crystal & space group & theory & average distance from Mg to its 12 nearest neighbors [angstrom] \\
\hline
Hf1 Mg1 O6 Sr1 Ti1 & Pmmm, orthorhombic & PBEsol & 2.792 \\